Computed values

* AuSiAs [No. 160]: HLE16 theoretical lowest direct band-gap energy E_dir 1.762 eV
* C2H3AgClN [No. 11], at 4.5 GPa: evGW0@PBEsol theoretical band-gap energy 5.18 eV
* Ba2CaZn3O3S3 [No. 146], (0001) in-plane biaxial strain of -3%: DFT-r2SCAN strain along the (0001) plane normal 2.795 %
* MoCoPt2 [No. 63]: DFT (LDA) density of states N(E) averaged over approximately EF ± 0.4 eV 1.150 states/eV per atom, spin polarisation of the electronic states near the Fermi level -10.52 %, largest local spin magnetic moment μ_spin 0.689 μ_B
* PtPdAgIn [No. 47]: DFT-PBEsol lowest optical phonon frequency at Γ (imaginary shown as negative) 96.81 cm^-1, EPC constant λ 0.127, conduction-electron mean free path at 300 K 28.62 nm
* Bi2O2S [No. 58], uniaxial ε_[001] = +1%, ε⊥ = 0: DFT-HSE06 (remark: without LO-TO splitting) top zone-centre optical mode 562 cm^-1
* GeBiTe3 [No. 148]: r²SCAN+D3(BJ) D_calc 6.500 g/cm3, mean nearest-neighbour distance 2.670 Å, length of lattice vector a 7.362 Å, c lattice constant 21.69 Å, mean distance between the germanium site and the 4 closest atoms 2.546 Å
* CdZn2SeTeS [Cm]: DD-RSH-CAM theoretical band-gap energy 1.85 eV
* TlMgZnBO3Br2 [No. 146]: SevenNet-l3i5 (machine-learned potential) mean atomic volume 24.0 A^3/atom
* Sn2GeSi2 [No. 166], (0001) in-plane biaxial strain of -0.8%: PET-MAD-S 1.6 (machine-learned potential) lowest optical phonon frequency at Γ (imaginary shown as negative) 31.46 cm^-1
* NiSn2Pb2 [No. 71]: DFT-HSE06 density of states N(E) averaged over approximately EF ± 0.4 eV 0.419 states/eV per atom
* Pt4Au [No. 87]: EAM (force field) mean atomic volume 15.4 A^3/atom